Computed values

When a metal with a share of the trapped electrons at interstitial H (charge -1; with two electrons trapped on metals) in a-InZnO (In:Zn = 1:3) is calculated with r²SCAN (remark: such values missed their lab check; a learned potential made the glass; most sites may ionize in a larger cell; some sites include a lasting rearrangement of the glass; most sites are probably less stable than at charge +1), the average magnitude of C_Q(⁶⁷Zn) over 9 such Zn sites is 19.1 MHz, the ⁶⁷Zn C_Q magnitude (min of 9 Zn sites) is 10.6 MHz, the largest absolute ⁶⁷Zn NQCC (C_Q) of 9 sites with Zn in that position is 34.5 MHz and the 1σ scatter of absolute ⁶⁷Zn C_Q values over 9 sites occupied by Zn is 8.1 MHz.
When a metal with a share of the trapped electrons at an O vacancy (charge 0) in amorphous InGaZnO4 of low density (5.53 g/cm³) is calculated with HSE06 on r²SCAN geometries (remark: such values missed their lab check; a learned potential made the glass; some sites may ionize in a larger cell), the average magnitude of C_Q(⁶⁷Zn) over 11 such Zn sites is 32.0 MHz, the ⁶⁷Zn C_Q magnitude (min of 11 Zn sites) is 8.1 MHz, the largest absolute ⁶⁷Zn NQCC (C_Q) of 11 sites with Zn in that position is 48.3 MHz, the 1σ scatter of absolute ⁶⁷Zn C_Q values over 11 sites occupied by Zn is 14.6 MHz, the size of the quadrupole coupling C_Q of ⁶⁷Zn (mean over the 5 sites where it's bonded to 2 O) is 43.0 MHz and the size of the quadrupole coupling C_Q of ⁶⁷Zn (mean over the 6 sites where it's bonded to 3 O) is 22.7 MHz.
When the nearest metal to an H on metal at an O vacancy holding one H (charge -1; with two electrons trapped on metals) in a-InZnO (In:Zn = 1:5) is calculated with HSE06 on r²SCAN geometries (remark: such values missed their lab check; a learned potential made the glass; most sites may ionize in a larger cell; most sites are probably less stable than at charge +1), the average magnitude of C_Q(⁶⁷Zn) over 4 such Zn sites is 13.6 MHz, the ⁶⁷Zn C_Q magnitude (min of 4 Zn sites) is 12.6 MHz, the largest absolute ⁶⁷Zn NQCC (C_Q) of 4 sites with Zn in that position is 15.0 MHz and the 1σ scatter of absolute ⁶⁷Zn C_Q values over 4 sites occupied by Zn is 1.1 MHz.
We ran r²SCAN on the nearest metal to an H on metal at interstitial H (charge -1) in amorphous In-Ga-Zn oxide (In:Ga:Zn = 5:1:3) (remark: such values missed their lab check; a learned potential made the glass; some sites include a lasting rearrangement of the glass; most sites probably have a lower form) and found that its average magnitude of C_Q(⁶⁷Zn) over 7 such Zn sites is 18.8 MHz, its ⁶⁷Zn C_Q magnitude (min of 7 Zn sites) is 8.2 MHz, its largest absolute ⁶⁷Zn NQCC (C_Q) of 7 sites with Zn in that position is 32.3 MHz, its 1σ scatter of absolute ⁶⁷Zn C_Q values over 7 sites occupied by Zn is 8.4 MHz, its size of the quadrupole coupling C_Q of ⁶⁷Zn (mean over the 3 sites where it's bonded to 3 O and 1 H) is 15.1 MHz and its size of the quadrupole coupling C_Q of ⁶⁷Zn (mean over the 4 sites where it's bonded to 4 O and 1 H) is 21.5 MHz.
When a metal with a share of the trapped electrons at interstitial H (charge -1; with two electrons trapped on metals) in a-InGaZnO (In:Ga:Zn = 4:2:3) is calculated with LAK on r²SCAN geometries (remark: such values missed their lab check; a learned potential made the glass; most sites may ionize in a larger cell; some sites include a lasting rearrangement of the glass; most sites are probably less stable than at charge +1), the average magnitude of C_Q(⁶⁷Zn) over 5 such Zn sites is 18.8 MHz, the ⁶⁷Zn C_Q magnitude (min of 5 Zn sites) is 9.7 MHz, the largest absolute ⁶⁷Zn NQCC (C_Q) of 5 sites with Zn in that position is 28.5 MHz and the 1σ scatter of absolute ⁶⁷Zn C_Q values over 5 sites occupied by Zn is 7.3 MHz.
When the nearest metal to an H on metal at an O vacancy holding one H (charge -1; with two electrons trapped on metals) in amorphous In-Ga-Zn oxide (In:Ga:Zn = 1:1:4) is calculated with r²SCAN (remark: such values missed their lab check; a learned potential made the glass; most sites may ionize in a larger cell; some sites include a lasting rearrangement of the glass; most sites are probably less stable than at charge +1), the average magnitude of C_Q(⁶⁷Zn) over 8 such Zn sites is 17.2 MHz, the ⁶⁷Zn C_Q magnitude (min of 8 Zn sites) is 6.7 MHz, the largest absolute ⁶⁷Zn NQCC (C_Q) of 8 sites with Zn in that position is 33.2 MHz, the 1σ scatter of absolute ⁶⁷Zn C_Q values over 8 sites occupied by Zn is 8.2 MHz, the mean abs(C_Q) of ⁷¹Ga for 4 sites with Ga as that atom is 15.7 MHz and the smallest magnitude of the ⁷¹Ga quadrupole coupling constant C_Q over 4 sites where the metal is Ga is 12.7 MHz.
We ran r²SCAN on the metal atom (of those within 4 Å) whose 1s level changes most at interstitial H (charge +1) in a-InGaZnO (In:Ga:Zn = 1:3:6) (remark: such values missed their lab check; a learned potential made the glass; some sites aren't minima in HSE06; some sites include a lasting rearrangement of the glass) and found that its average magnitude of C_Q(⁶⁷Zn) over 10 such Zn sites is 31.2 MHz, its ⁶⁷Zn C_Q magnitude (min of 10 Zn sites) is 2.5 MHz, its largest absolute ⁶⁷Zn NQCC (C_Q) of 10 sites with Zn in that position is 55.1 MHz, its 1σ scatter of absolute ⁶⁷Zn C_Q values over 10 sites occupied by Zn is 18.2 MHz, its size of the quadrupole coupling C_Q of ⁶⁷Zn (mean over the 3 sites where it's bonded to 3 O) is 54.3 MHz and its size of the quadrupole coupling C_Q of ⁶⁷Zn (mean over the 5 sites where it's bonded to 4 O) is 25.8 MHz.
When a metal with a share of the trapped electrons at an O vacancy (charge 0) in amorphous In-Ga-Zn oxide (In:Ga:Zn = 1:1:2) is calculated with HSE06 on r²SCAN geometries (remark: such values missed their lab check; a learned potential made the glass; some sites may ionize in a larger cell; most sites include a lasting rearrangement of the glass), the average magnitude of C_Q(⁶⁷Zn) over 5 such Zn sites is 22.5 MHz, the ⁶⁷Zn C_Q magnitude (min of 5 Zn sites) is 9.0 MHz, the largest absolute ⁶⁷Zn NQCC (C_Q) of 5 sites with Zn in that position is 40.0 MHz and the 1σ scatter of absolute ⁶⁷Zn C_Q values over 5 sites occupied by Zn is 15.2 MHz.